First-principles data

1. CaPS3, selenium-on-phosphorus substitution in a sheet, 1 in every 6 substituted: r2SCAN (remark: doubtful: the cell's symmetry or starting geometry may have kept it from a lower structure) electron affinity 5.6 eV